Calculated properties

orthorhombic NbMnSi [Pnma] by r²SCAN => electrons per atom (filled shells, Nb 4d) 4.4, band centre from the Fermi level (filled shells, Nb 4d) -2.64 eV, electrons per atom (filled shells, Mn 3d) 5.9, band centre from the Fermi level (filled shells, Mn 3d) -2.29 eV, electrons per atom (filled shells, Si 3p) 3.0, band centre from the Fermi level (filled shells, Si 3p) -3.79 eV
orthorhombic CrFeSi [Cmmm] by r²SCAN => electrons per atom (filled shells, Cr 3d) 5.2, band centre from the Fermi level (filled shells, Cr 3d) -2.51 eV, electrons per atom (filled shells, Fe 3d) 7.1, band centre from the Fermi level (filled shells, Fe 3d) -1.93 eV, electrons per atom (filled shells, Si 3p) 2.9, band centre from the Fermi level (filled shells, Si 3p) -4.90 eV